DFT results

According to PBEsol on HSE06 geometries, P on C's site next to Sc on Si's site in 4H-SiC (P63mc) (4H polytype, charge +1, spin 1/2, on the quasi-cubic site of C and the quasi-cubic site of Si, about Cs symmetry, nucleus: C with 4 Si at 1.87 to 1.90 Å, 2.77 Å from the atom with the most spin, mean of 2 alike) has an A_iso(¹³C) of 10.6 MHz, an axial component b of the carbon-13 hyperfine tensor (A∥ = a + 2b) of 6.97 MHz and a spin-up minus spin-down electron count in the atom's Voronoi cell of 0.065 electrons.
At the DFT-HSE06 level, a vanadium substitutional in diamond (C) (charge 0, spin 1/2, about D2d symmetry, nucleus: C with 4 C at 1.51 to 1.56 Å, 2.56 Å from the atom with the most spin, mean of 4 alike) shows an A_iso(¹³C) of 0.75 MHz, an axial component b of the carbon-13 hyperfine tensor (A∥ = a + 2b) of 1.01 MHz and a spin-up minus spin-down electron count in the atom's Voronoi cell of 0.002 electrons.